First-principles data

- perovskite-phase PbTiO3, (111) film at +2% biaxial strain, space group Cm, pseudocubic axes a ≤ b ≤ c, single domain at 0 K and fixed strain: r2SCAN+rVV10 with PBEsol's Born charges and ε∞ (remark: this method missed its lab check; the cell is polar, so this may be a frozen ferroelectric's response) permittivity between fields of ±1 MV/cm (normal to the film) 162, polarization induced by 1 MV/cm (normal to the film, in the stiffer sense) 13.12 μC/cm², energy density stored at 1 MV/cm (normal to the film, in the stiffer sense) 6.44 J/cm³
- perovskite SrZrO3 with 1 Zn and 2 Ta both substituting for Zr per 8 formula units, lowest arrangement found, stress-free, space group P-1, pseudocubic axes a ≤ b ≤ c, single domain at 0 K and fixed strain: r2SCAN+rVV10 with PBEsol's Born charges and ε∞ (remark: not checked against measurements) permittivity between fields of ±1 MV/cm (along b) 39.9, polarization induced by 1 MV/cm (along b) 3.44 μC/cm², energy density stored at 1 MV/cm (along b) 1.73 J/cm³
- perovskite-type SrZrO3 with 2 Y and 1 vacancy, both on the Sr sublattice, per 8 formula units, lowest arrangement found, stress-free, space group Pm, pseudocubic axes a ≤ b ≤ c, single domain at 0 K and fixed strain: LDA (remark: not checked against measurements) permittivity between fields of ±1 MV/cm (along a) 29.9, polarization induced by 1 MV/cm (along a, in the stiffer sense) 2.50 μC/cm², energy density stored at 1 MV/cm (along a, in the stiffer sense) 1.24 J/cm³, polarization induced by 1 MV/cm (along a, in the softer sense) 2.61 μC/cm², energy density stored at 1 MV/cm (along a, in the softer sense) 1.31 J/cm³
- rutile TiO2 with 1 Lu for Ti and 1 interstitial H in 16 formula units, lowest arrangement found, stress-free, space group P1, the ideal rutile cell's axes a ≤ b, single domain at 0 K and fixed strain: LDA (remark: the same calculation in r2SCAN+rVV10 missed its lab check; the rutile cell can't hold a distortion that may lower it; the cell is polar, so this may be a frozen ferroelectric's response; undoped rutile TiO2 comes out much too soft) permittivity between fields of ±1 MV/cm (along c) 223, polarization induced by 1 MV/cm (along c, in the stiffer sense) 16.78 μC/cm², energy density stored at 1 MV/cm (along c, in the stiffer sense) 7.60 J/cm³, polarization induced by 1 MV/cm (along c, in the softer sense) 22.61 μC/cm², energy density stored at 1 MV/cm (along c, in the softer sense) 10.21 J/cm³
- perovskite KNbO3, (110) film at 0% biaxial strain, space group R3m, pseudocubic axes a ≤ b, single domain at 0 K and fixed strain: GGA-PBEsol (remark: the same calculation in r2SCAN+rVV10 missed its lab check; the cell is polar, so this may be a frozen ferroelectric's response; one mode may be slightly unstable) permittivity between fields of ±1 MV/cm (normal to the film) 37.4, polarization induced by 1 MV/cm (normal to the film, in the stiffer sense) 2.93 μC/cm², energy density stored at 1 MV/cm (normal to the film, in the stiffer sense) 1.42 J/cm³
- perovskite SrZrO3 with 1 Ga and 1 Ta both substituting for Zr per 8 formula units, lowest arrangement found, stress-free, space group P-1, pseudocubic axes a ≤ b ≤ c, single domain at 0 K and fixed strain: r2SCAN+rVV10 with PBEsol's Born charges and ε∞ (remark: not checked against measurements) permittivity between fields of ±1 MV/cm (along c) 42.7, polarization induced by 1 MV/cm (along c) 3.69 μC/cm², energy density stored at 1 MV/cm (along c) 1.76 J/cm³
- anatase TiO2 with 1 Dy for Ti and 1 F for O in 16 formula units, lowest arrangement found, stress-free, space group Pm, the ideal anatase cell's axes a ≤ b, single domain at 0 K and fixed strain: GGA-PBEsol (remark: the same calculation in r2SCAN+rVV10 missed its lab check; functionals give different space groups; seems to include a switch that may be irreversible; the cell is polar, so this may be a frozen ferroelectric's response) permittivity between fields of ±1 MV/cm (along b) 96.7, polarization induced by 1 MV/cm (along b, in the stiffer sense) 5.72 μC/cm², energy density stored at 1 MV/cm (along b, in the stiffer sense) 2.79 J/cm³, polarization induced by 1 MV/cm (along b, in the softer sense) 11.23 μC/cm², energy density stored at 1 MV/cm (along b, in the softer sense) 3.14 J/cm³
- rock-salt-structured BaO with Ba-site Mg substitution (1 in 16 f.u.), stress-free, space group R3m, pseudocubic axes a ≤ b ≤ c, single domain at 0 K and fixed strain: LDA (remark: not checked against measurements; the cell is polar, so this may be a frozen ferroelectric's response) permittivity between fields of ±1 MV/cm (along c) 44.5, polarization induced by 1 MV/cm (along c, in the stiffer sense) 3.72 μC/cm², energy density stored at 1 MV/cm (along c, in the stiffer sense) 1.81 J/cm³, polarization induced by 1 MV/cm (along c, in the softer sense) 3.98 μC/cm², energy density stored at 1 MV/cm (along c, in the softer sense) 1.98 J/cm³
- La/Sc co-doped CaTiO3 perovskite (1 La replacing Ca and 1 Sc replacing Ti per 8 f.u.), one quasi-random cell, stress-free, space group P1, pseudocubic axes a ≤ b ≤ c, single domain at 0 K and fixed strain: GGA-PBEsol (remark: the same calculation in r2SCAN+rVV10 missed its lab check; the perovskite cell's tilts and polarity may come from its cation order; functionals disagree on how polar it is; seems to include a switch that may be irreversible; the cell is polar, so this may be a frozen ferroelectric's response; r2SCAN+rVV10 overestimates undoped CaTiO3's permittivity) permittivity between fields of ±1 MV/cm (along a) 157, polarization induced by 1 MV/cm (along a, in the stiffer sense) 11.94 μC/cm², energy density stored at 1 MV/cm (along a, in the stiffer sense) 5.14 J/cm³, polarization induced by 1 MV/cm (along a, in the softer sense) 15.71 μC/cm², energy density stored at 1 MV/cm (along a, in the softer sense) 4.58 J/cm³
- perovskite-phase SrHfO3 with Sn occupying 2 of the Hf sites in 8 formula units, one quasi-random cell, stress-free, space group P21/m, pseudocubic axes a ≤ b ≤ c, single domain at 0 K and fixed strain: LDA (remark: not checked against measurements) permittivity between fields of ±1 MV/cm (along a) 25.4, polarization induced by 1 MV/cm (along a) 2.16 μC/cm², energy density stored at 1 MV/cm (along a) 1.08 J/cm³
- Nd/Al co-doped BaTiO3 perovskite (1 Nd replacing Ba and 1 Al replacing Ti per 8 f.u.), one quasi-random cell, stress-free, space group R3m, pseudocubic axes a ≤ b ≤ c, single domain at 0 K and fixed strain: LDA (remark: the same calculation in r2SCAN+rVV10 missed its lab check; seems to include a switch that may be irreversible; the cell is polar, so this may be a frozen ferroelectric's response) permittivity between fields of ±1 MV/cm (along c) 193, polarization induced by 1 MV/cm (along c, in the stiffer sense) 8.21 μC/cm², energy density stored at 1 MV/cm (along c, in the stiffer sense) 3.58 J/cm³, polarization induced by 1 MV/cm (along c, in the softer sense) 25.84 μC/cm², energy density stored at 1 MV/cm (along c, in the softer sense) 8.01 J/cm³
- perovskite SrTiO3 with 2 Na substituting for Sr and 1 O vacancy per 8 formula units, lowest arrangement found, stress-free, space group P1, pseudocubic axes a ≤ b ≤ c, single domain at 0 K and fixed strain: GGA-PBEsol (remark: the same calculation in r2SCAN+rVV10 missed its lab check; seems to include a switch that may be irreversible; the cell is polar, so this may be a frozen ferroelectric's response; its symmetry isn't settled; omits the quantum motion that keeps real SrTiO3 non-polar) permittivity between fields of ±1 MV/cm (along a) 196, polarization induced by 1 MV/cm (along a, in the stiffer sense) 13.46 μC/cm², energy density stored at 1 MV/cm (along a, in the stiffer sense) 4.97 J/cm³, polarization induced by 1 MV/cm (along a, in the softer sense) 21.06 μC/cm², energy density stored at 1 MV/cm (along a, in the softer sense) 6.20 J/cm³
- (Sc, Li) co-doped rutile TiO2 (1 Ti-site Sc and 1 interstitial Li in 16 f.u.), lowest arrangement found, stress-free, space group P1, the ideal rutile cell's axes a ≤ b, single domain at 0 K and fixed strain: r2SCAN+rVV10 with PBEsol's Born charges and ε∞ (remark: this method missed its lab check; the rutile cell can't hold a distortion that may lower it; undoped rutile TiO2 comes out much too soft) permittivity between fields of ±1 MV/cm (along c) 190, polarization induced by 1 MV/cm (along c, in the stiffer sense) 15.72 μC/cm², energy density stored at 1 MV/cm (along c, in the stiffer sense) 7.47 J/cm³, polarization induced by 1 MV/cm (along c, in the softer sense) 17.73 μC/cm², energy density stored at 1 MV/cm (along c, in the softer sense) 8.77 J/cm³
- perovskite-phase SrHfO3 with Sn occupying 6 of the Hf sites in 8 formula units, one quasi-random cell, stress-free, space group P-1, pseudocubic axes a ≤ b ≤ c, single domain at 0 K and fixed strain: LDA (remark: not checked against measurements) permittivity between fields of ±1 MV/cm (along a) 18.5, polarization induced by 1 MV/cm (along a) 1.55 μC/cm², energy density stored at 1 MV/cm (along a) 0.77 J/cm³
- SrZrO3 perovskite (1 Y replacing Zr, 1 H interstitial, 8-f.u. cell), lowest arrangement found, stress-free, space group P1, pseudocubic axes a ≤ b ≤ c, single domain at 0 K and fixed strain: r2SCAN+rVV10 with PBEsol's Born charges and ε∞ (remark: not checked against measurements; the cell is polar, so this may be a frozen ferroelectric's response) permittivity between fields of ±1 MV/cm (along c) 35.5, polarization induced by 1 MV/cm (along c, in the stiffer sense) 3.01 μC/cm², energy density stored at 1 MV/cm (along c, in the stiffer sense) 1.50 J/cm³, polarization induced by 1 MV/cm (along c, in the softer sense) 3.09 μC/cm², energy density stored at 1 MV/cm (along c, in the softer sense) 1.55 J/cm³
- anatase TiO2 with 2 Y for Ti and 1 O vacancy in 24 formula units, lowest arrangement found, stress-free, space group Pm, the ideal anatase cell's axes a ≤ b, single domain at 0 K and fixed strain: GGA-PBEsol (remark: the same calculation in r2SCAN+rVV10 missed its lab check; seems to include a switch that may be irreversible; the cell is polar, so this may be a frozen ferroelectric's response) permittivity between fields of ±1 MV/cm (along b) 95.8, polarization induced by 1 MV/cm (along b, in the stiffer sense) 4.78 μC/cm², energy density stored at 1 MV/cm (along b, in the stiffer sense) 2.34 J/cm³, polarization induced by 1 MV/cm (along b, in the softer sense) 12.00 μC/cm², energy density stored at 1 MV/cm (along b, in the softer sense) 2.65 J/cm³
- rock-salt-structured CaO with Ca-site Zn substitution (4 in 16 f.u.), one quasi-random cell, stress-free, space group Cm, pseudocubic axes a ≤ b ≤ c, single domain at 0 K and fixed strain: LDA (remark: not checked against measurements; functionals give different space groups; the cell is polar, so this may be a frozen ferroelectric's response) permittivity between fields of ±1 MV/cm (along b) 34.3, polarization induced by 1 MV/cm (along b, in the stiffer sense) 2.94 μC/cm², energy density stored at 1 MV/cm (along b, in the stiffer sense) 1.45 J/cm³, polarization induced by 1 MV/cm (along b, in the softer sense) 2.96 μC/cm², energy density stored at 1 MV/cm (along b, in the softer sense) 1.46 J/cm³
- rock-salt-structured SrO with Sr-site Ba substitution (2 in 16 f.u.), one quasi-random cell, stress-free, space group Fmmm, pseudocubic axes a ≤ b ≤ c, single domain at 0 K and fixed strain: GGA-PBEsol (remark: not checked against measurements) permittivity between fields of ±1 MV/cm (along c) 24.2, polarization induced by 1 MV/cm (along c) 2.05 μC/cm², energy density stored at 1 MV/cm (along c) 1.02 J/cm³
- perovskite PbTiO3 with 1 Zr for Ti in 8 formula units, stress-free, space group P4mm, pseudocubic axes a ≤ b ≤ c, single domain at 0 K and fixed strain: r2SCAN+rVV10 with PBEsol's Born charges and ε∞ (remark: this method missed its lab check; functionals give different forms of the perovskite cell; the cell is polar, so this may be a frozen ferroelectric's response) permittivity between fields of ±1 MV/cm (along b) 120, polarization induced by 1 MV/cm (along b) 10.54 μC/cm², energy density stored at 1 MV/cm (along b) 5.21 J/cm³
- perovskite SrZrO3 with 1 La and 1 Li both substituting for Sr per 8 formula units, lowest arrangement found, stress-free, space group Pm, pseudocubic axes a ≤ b ≤ c, single domain at 0 K and fixed strain: GGA-PBEsol (remark: not checked against measurements; the cell is polar, so this may be a frozen ferroelectric's response) permittivity between fields of ±1 MV/cm (along a) 42.0, polarization induced by 1 MV/cm (along a, in the stiffer sense) 3.53 μC/cm², energy density stored at 1 MV/cm (along a, in the stiffer sense) 1.75 J/cm³, polarization induced by 1 MV/cm (along a, in the softer sense) 3.72 μC/cm², energy density stored at 1 MV/cm (along a, in the softer sense) 1.87 J/cm³
- rutile TiO2 codoped with 2 Zn_Ti and 4 Ta_Ti per 12 f.u., lowest arrangement found, stress-free, space group Cmmm, the ideal rutile cell's axes a ≤ b, single domain at 0 K and fixed strain: GGA-PBEsol (remark: the same calculation in r2SCAN+rVV10 missed its lab check; undoped rutile TiO2 comes out much too soft) permittivity between fields of ±1 MV/cm (along b) 143, polarization induced by 1 MV/cm (along b) 12.53 μC/cm², energy density stored at 1 MV/cm (along b) 5.51 J/cm³
- Sr5Ti4O13 in the Ruddlesden-Popper structure with 2 substitutional Sn on the Ti sublattice per 2-formula-unit cell, lowest arrangement found, stress-free, space group Aea2, the ideal Ruddlesden-Popper cell's axes a ≤ b, single domain at 0 K and fixed strain: r2SCAN+rVV10 with PBEsol's Born charges and ε∞ (remark: this method missed its lab check; functionals disagree on whether it's polar; its symmetry isn't settled) permittivity between fields of ±1 MV/cm (along b) 133, polarization induced by 1 MV/cm (along b) 11.73 μC/cm², energy density stored at 1 MV/cm (along b) 4.05 J/cm³